DFT results

According to PBEsol, Sr2Pt2In [Immm] has a DOS within ~0.2 eV of E_F of 0.550 states/eV per atom, a Drude plasma energy ħω_p averaged over directions of 4.078 eV and a ⟨ρλ⟩ (orientational average) of 17.72 10⁻¹⁶ Ω m².

At the r2SCAN+rVV10 level, PbHgCu2S4 [I-42m] (+1% (001) biaxial strain) shows a DOS within ~0.2 eV of E_F of 0.228 states/eV per atom, a total energy per atom referenced to zero strain of 0.747 meV/atom and a ⟨σ_∥⟩ (tension positive) of 0.553 GPa.

According to SOGGA11, AlCuCaBa [R3m] has a DOS within ~0.2 eV of E_F of 0.907 states/eV per atom and a ⟨v_F⟩ of 2.669 10⁵ m/s.

According to HSE06, AlNiPtMg [F-43m] has a DOS within ~0.2 eV of E_F of 0.367 states/eV per atom, a ⟨v_F⟩ of 8.662 10⁵ m/s, a c11 of 138.3 GPa, a c12 of 152.7 GPa and a c44 of 85.01 GPa.

At the r2SCAN level, FeSi-type AlPt ((111)-plane biaxial strain: +1.6%, cell clamped out of plane) shows a DOS within ~0.2 eV of E_F of 0.206 states/eV per atom, a total energy per atom referenced to zero strain of 10.30 meV/atom and a ⟨σ_∥⟩ (tension positive) of 6.753 GPa.

According to LDA, Ag3Pd2 [R-3m] has a DOS within ~0.2 eV of E_F of 0.445 states/eV per atom.

According to HISS+SOC, gamma′-AlPt3 (-0.8% (110) biaxial strain) has a DOS within ~0.2 eV of E_F of 0.460 states/eV per atom, a ⟨v_F⟩ of 4.331 10⁵ m/s, a total energy per atom referenced to zero strain of 2.205 meV/atom and a ⟨σ_∥⟩ (tension positive) of -3.337 GPa.

According to LDA, NiIrCoAl [Pmmm] has a DOS within ~0.2 eV of E_F of 1.258 states/eV per atom, a ⟨v_F⟩ of 2.641 10⁵ m/s, a spin polarization near E_F of -2.87 % and a max. atomic spin moment m_s of 0.327 μB.

At the r2SCAN level, Sn2VTa [I4mm] (pressurized to 2 GPa) shows a DOS within ~0.2 eV of E_F of 0.811 states/eV per atom and a ⟨v_F⟩ of 3.169 10⁵ m/s.

At the optB88-vdW level, alpha-Sn [Fd-3m] (-1% (111) biaxial strain) shows a DOS within ~0.2 eV of E_F of 0.090 states/eV per atom, a total energy per atom referenced to zero strain of 1.685 meV/atom and a ⟨σ_∥⟩ (tension positive) of -0.760 GPa.

At the PBEsol level, CuIrMoW [Pmmm] shows a DOS within ~0.2 eV of E_F of 0.874 states/eV per atom, a ⟨v_F⟩ of 3.916 10⁵ m/s, a VRH shear modulus G of 110.5 GPa, a Young's modulus E in the Hill approximation of 294.1 GPa, a Poisson's ratio (Voigt–Reuss–Hill average) of 0.331 and a longitudinal sound speed in the polycrystalline material of 5.266 km/s.

At the HLE17 level, InNi3 [P6_3/mmc] (under uniaxial strain of -2.4% in the [1-100] direction) shows a DOS within ~0.2 eV of E_F of 1.072 states/eV per atom, a spin polarization near E_F of -28.09 % and a max. atomic spin moment m_s of 0.080 μB.